Simulation summary

Crystal	Space group	Case	Method	Result
triclinic VTe₇S₈O₃₂	P1	-	HSE	calculated E_g 2.59 eV
LaCr4N4	I4/m	-	r2SCAN+rVV10	net spin moment 0.00 μB/atom
rhombohedral Au₁₂Cu₆Li	R3̄	(213̄1) surface	r²SCAN	E_surf 1.08 J m-2
monoclinic Bi₂Hg₃Ba	C2/m	-	r2SCAN+rVV10	net spin moment 0.00 μB/atom
orthorhombic TcU₂	Fmmm	-	r2SCAN+rVV10	incompressibility 203 GPa
MgZn3Se4	I-42m	Ag on Mg's site	the study of a defect (r2SCAN, against HSE06's band edges, with one trapped carrier's self-interaction removed)	E_form (mid-gap Fermi level, growth conditions favoring the defect) 0.24 eV
rhombohedral TcAg₆F₁₂	R3̄	(011̄2) surface	r²SCAN	E_surf 0.32 J m-2
CuAlGeSe4	I-4	neutral Se vacancy	B3LYP	total magnetic moment change ΔM upon vacancy formation 0.00 μB